DFT results

* GdCuO2 [R-3m], (11-20) surface, ending in GdCuO2 over GdCuO2: r2SCAN E_surf 1.03 J m-2
* rubidium platinum sulfide Rb2Pt3S4 [Fmmm], point defect Pt_i, in the growth that favours it most: r2SCAN+rVV10 with HSE06 band edges defect formation enthalpy with the Fermi energy at midgap 1.81 eV
* Br3ITh [C2/m]: r2SCAN+rVV10 formation energy -1.79 eV per atom
* Ba2PSbZn (001) [P21/m], Ba-terminated, with Sb beneath, from the bulk band edges: r2SCAN+rVV10 ionisation energy 2.34 eV
* wurtzite zinc monoxide, point defect P_i: r2SCAN with HSE06 band edges (remark: further charges may be stable) zero-phonon line energy E_ZPL for capture of a hole by the defect with charge +1 1.95 eV, lattice relaxation energy for hole capture by the +1 charge state 0.79 eV, mean energy of the phonons coupled to hole capture by a centre of charge +1 63 meV, S (Huang–Rhys, lower bound) for h⁺ capture at q = +1 12.6, classical barrier for nonradiative hole capture in charge state +1 0.42 eV, emission peak energy for radiative hole capture in charge state +1 1.16 eV
* β-germanium(IV) selenide [P21/c], point defect Ge_Se, site 4e at 0.17 0.02 0.19: r2SCAN+rVV10 with HSE06 band edges zero-phonon line energy E_ZPL for capture of an electron by the defect with charge +2 1.76 eV, reorganization energy for electron capture by the q = +2 defect 0.69 eV, average phonon energy for electron capture in charge state +2 10 meV, lower-bound Huang-Rhys factor for capture of an electron by the defect with charge +2 66.9, classical barrier height Eb for radiationless electron capture at defect charge +2 0.41 eV, luminescence band maximum for radiative capture of an electron by the defect with charge +2 1.06 eV
* monoclinic ZrO2 [P21/c], F on O's site next to La on Zr's site: HSE06 charge-state transition level (+1/0) referenced to the VBM 0.53 eV, charge-state transition level (+1/0) under the CBM 4.68 eV
* ordered CaTe0.2Se0.8 (110) [I4/m], terminated by half a layer of CaTe, with CaSe beneath, from the bulk band edges: HSE06 ionisation energy 5.42 eV
* Pt5Al3 [Pbam], (041) surface, ending in Pt2Al over PtAl: r2SCAN surface relaxation Δz of the outer Al atoms (relative to the slab center, outward positive) -0.10 Å, surface relaxation Δz of the outer Pt atoms (relative to the slab center, outward positive) -0.16 Å
* C-type yttrium sesquioxide, Hf_Y-Hf_Y: r2SCAN binding energy of the complex ((Hf_Y-Hf_Y) (q = +2) formed from Hf_Y (q = +1) + Hf_Y (q = +1), energy cost of separating the pair) -0.30 eV, binding energy of the complex ((Hf_Y-Hf_Y) (q = +1) formed from Hf_Y (q = 0) + Hf_Y (q = +1), energy cost of separating the pair) -0.02 eV, binding energy of the complex ((Hf_Y-Hf_Y) (q = 0) formed from Hf_Y (q = 0) + Hf_Y (q = 0), energy cost of separating the pair) 0.03 eV, binding energy of the complex ((Hf_Y-Hf_Y) (q = -1) formed from Hf_Y (q = -1) + Hf_Y (q = 0), energy cost of separating the pair) 0.26 eV
* DyMnB4 [Pbam], (110) surface, ending in DyB over B: r2SCAN E_surf 2.93 J m-2
* lead zirconium titanium oxide Pb3ZrTi2O9 [Pmm2], point defect Zr_Ti, in the growth that favours it most: r2SCAN with HSE06 band edges defect formation enthalpy with the Fermi energy at midgap 0.15 eV
* Bi2FeO8Sb [Cmmm]: r2SCAN electronic density of states N(EF) with SO coupling 0.21 per eV per atom
* Mg2S2SeZn (100) [Cmc21], ZnSe-terminated, with S beneath, from the bulk band edges: HSE06 electron affinity χ 3.39 eV
* lutetium tungsten oxide Lu2WO6 [P212121], point defect Nb_W: r2SCAN with HSE06 band edges charge-state transition level (0/−1) referenced to the VBM 1.27 eV, charge-state transition level (0/−1) under the CBM 3.70 eV
* YBS3O12 [C2/c], Zr on Y's site: HSE06 charge-state transition level (+1/0) referenced to the VBM 4.43 eV, charge-state transition level (+1/0) under the CBM 3.14 eV